Calculations on the (010) surface of monoclinic BaPd2SnSb [P21/m, no. 11] (4.7 Å film) with HISS (remark: doubtful: it includes the strain energy of another functional's geometry) yield a surface energy γ of 0.72 J/m². With DFT (r2SCAN), we obtain for the (10-10) surface of hexagonal Mg3RuPd2Sn3 [P-62m, no. 189] (6.6 Å film) a near-Fermi-level density of states (DOS, window half-width ≈ 0.2 eV) of 0.558 states/eV per atom. Calculations on a neutral vacancy on the copper sublattice (VCu) in tetragonal Pd3CuZn2 [P4/mmm, no. 123] (24-atom cell, from the pure elements) with DFT (LDA) (remark: doubtful: it includes the strain energy of another functional's geometry) yield a ΔE_f of 1.48 eV. Calculations on monoclinic HgZn2Se3 [Cc, no. 9] with HSE03 yield a theoretical smallest valence-to-conduction band gap at the same k-point of 1.202 eV. Calculations on hexagonal VSe2 [P63/mmc, no. 194] with rVV10 yield a magnetization M of 0.28 μB per atom. Calculations on hexagonal ordered PtTe0.5Se0.5 [P-6m2, no. 187] with SCAN yield a near-Fermi-level density of states (DOS, window half-width ≈ 0.4 eV) of 0.537 states/eV per atom. Calculations on the (010) surface of monoclinic Ca2GaAl2 [C2/m, no. 12] (6.7 Å film) with r2SCAN+SOC yield a vacuum work function of 3.43 eV. Calculations on the (110) surface of cubic V3Mo [Fm-3m, no. 225] (4.2 Å film) with MACE-MPA-0 (machine-learned potential) yield a surface energy γ of 2.41 J/m².